1. hydrogenated amorphous SiCN with 39 atomic percent hydrogen (simulated as Si36N22C28H54), reaction Si-N + HF → Si-F + H-N of one molecule with one Si-N bond, at one 1.77 Å bond picked for a low transition state, with the attacked Si bonded to 1 H and 3 N, and the leaving N to 1 H and 2 Si at angles of 114° and 126° to the bond: r2SCAN+rVV10 (remark: the glass is a bond-switching model; the highest of 2 saddles) zero-point correction to the transition-state energy (relative to the free gas and the empty glass) 0.11 eV
2. TiN(111) ending in a complete oxygen layer at the would-be nitrogen sites, with every third O atom bonded to H, reaction OH* + Hacac → acac* + H2O (Hacac = acetylacetone (enol)), 0.93 nm² cell: r2SCAN+rVV10 zero-point correction to the transition-state energy (relative to the separated reactants) 0.02 eV
3. amorphous Si4O5N2, reaction Si-N + H2O → Si-OH + H-N of one molecule with one Si-N bond, at one 1.84 Å bond picked for a low transition state and for a low product, with the attacked Si bonded to 3 O and 1 N, and the leaving N to 3 Si at angles of 110° and 142° to the bond: r2SCAN+rVV10 (remark: a learned potential made the glass; rough, as the saddle's unstable mode wasn't resolved) zero-point correction to the transition-state energy (relative to the free gas and the empty glass) 0.10 eV
4. amorphous SiBCN with 8% H (modelled as Si28B24N54C8H10), reaction B-N + NH3 → B-NH2 + H-N of one molecule with one B-N bond, at one 1.44 Å bond picked as typical, with the attacked B bonded to 2 N and 1 C, and the leaving N to 2 B and 1 Si at angles of 98° and 129° to the bond: r2SCAN+rVV10 (remark: the glass is a bond-switching model; this glass's gap and easiest reactions may be those of defects; the attacked bond doesn't fully break) zero-point correction to the transition-state energy (relative to the free gas and the empty glass) 0.03 eV, zero-point correction to the reaction energy (from the free gas and the empty glass) 0.16 eV
5. H-terminated Si(111) with one H per top-layer Si atom, etch step (*Si)GeCl3 + H(g) → *Si• + GeHCl3(g) (H• breaking the last Ge-Si back bond, from the Ge side), 1.15 nm² cell: r2SCAN+rVV10 (remark: the saddle covers only a later part of the step) zero-point correction to the transition-state energy (relative to the separated reactants) 0.19 eV
6. BPSG dielectric containing three boron and two phosphorus atoms per 14 silicon atoms (represented by Si28B6P4O75), reaction P-O + HF → P-F + H-O of one molecule with one P-O bond, at one 1.56 Å bond picked as typical, with the attacked P bonded to 4 O, and the leaving O to 1 P and 1 Si at an angle of 151° to the bond: r2SCAN+rVV10 (remark: the glass is a bond-switching model; other bonds change too; the highest of 3 saddles; the H passes by way of another atom; a higher saddle may lie on the way) zero-point correction to the transition-state energy (relative to the free gas and the empty glass) 0.05 eV
7. SiO2 in the amorphous state, reaction Si-O + HBr → Si-Br + H-O of one molecule with one Si-O bond, at one 1.64 Å bond picked for a low transition state, with the attacked Si bonded to 4 O, and the leaving O to 2 Si at an angle of 128° to the bond: r2SCAN+rVV10 (remark: a learned potential made the glass; rough, as the saddle's unstable mode wasn't resolved) zero-point correction to the transition-state energy (relative to the free gas and the empty glass) 0.09 eV
8. hydrogenated amorphous SiC with 42 atomic percent hydrogen (simulated as Si40C44H60), reaction Si-Si + H2O → Si-OH + H-Si of one molecule with one Si-Si bond, at one 2.4 Å bond picked for a low transition state, with the attacked Si bonded to 3 C and 1 Si, and the leaving Si to 3 C and 1 Si at angles of 96°, 101° and 118° to the bond: r2SCAN+rVV10 (remark: the glass is a bond-switching model; other bonds change too) zero-point correction to the transition-state energy (relative to the free gas and the empty glass) -0.06 eV
9. PSG with a 1:8 P:Si atomic ratio (modeled as Si32P4O74), reaction Si-O + NH3 → Si-NH2 + H-O of one molecule with one Si-O bond, at one 1.61 Å bond picked as typical, with the attacked Si bonded to 4 O, and the leaving O to 2 Si at an angle of 156° to the bond: r2SCAN+rVV10 (remark: the glass is a bond-switching model; rough, as the saddle's unstable mode wasn't resolved; the attacked bond doesn't fully break; a higher saddle may lie on the way) zero-point correction to the transition-state energy (relative to the free gas and the empty glass) 0.05 eV
10. porous organosilicate glass (SiCOH) with a CH3:Si ratio of 2:3 (Si27C18O45H54 model), reaction Si-CH3 + H2 → Si-H + CH4 of one molecule with one Si-CH3 bond, at one 1.83 Å bond picked as typical, with the attacked Si bonded to 3 O and 1 C, and the leaving C to 3 H and 1 Si at angles of 110°, 110° and 112° to the bond: r2SCAN+rVV10 (remark: the glass is a bond-switching model; other bonds change too) zero-point correction to the transition-state energy (relative to the free gas and the empty glass) 0.14 eV
11. amorphous Y2Si2O7, reaction Si-O + H2O → Si-OH + H-O of one molecule with one Si-O bond, at one 1.64 Å bond picked as typical, with the attacked Si bonded to 4 O, and the leaving O to 1 Si and 2 Y at angles of 97° and 124° to the bond: r2SCAN+rVV10 (remark: a learned potential made the glass; other bonds change too; the highest of 2 saddles; a higher saddle may lie on the way) zero-point correction to the transition-state energy (relative to the free gas and the empty glass) 0.06 eV
12. clean (2×1)-reconstructed Si0.5Ge0.5(001) under −2.0% epitaxial strain, matched to Si, reaction PH3(g) → PH2* + H* (dissociative adsorption) at the two atoms of one dimer (bare Ge and bare Ge), 2.36 nm² cell: r2SCAN+rVV10 (remark: one random arrangement of the alloy) zero-point correction to the transition-state energy (relative to the separated reactants) -0.02 eV, zero-point correction to the reaction energy (from the separated reactants to the product) 0.04 eV
13. GeS2 in the amorphous state, reaction Ge-S + H2O → Ge-OH + H-S of one molecule with one Ge-S bond, at one 2.23 Å bond picked as typical, with the attacked Ge bonded to 4 S, and the leaving S to 2 Ge at an angle of 109° to the bond: r2SCAN+rVV10 (remark: a learned potential made the glass; rough, as the saddle's unstable mode wasn't resolved) zero-point correction to the transition-state energy (relative to the free gas and the empty glass) 0.03 eV
14. La2Si2O7 in the amorphous state, reaction Si-O + H2O → Si-OH + H-O of one molecule with one Si-O bond, at one 1.6 Å bond picked as typical, with the attacked Si bonded to 4 O, and the leaving O to 1 Si and 2 La at angles of 124° and 134° to the bond: r2SCAN+rVV10 (remark: a learned potential made the glass; other bonds change too; the highest of 3 saddles; rough, as the saddle's unstable mode wasn't resolved; a higher saddle may lie on the way) zero-point correction to the transition-state energy (relative to the free gas and the empty glass) 0.10 eV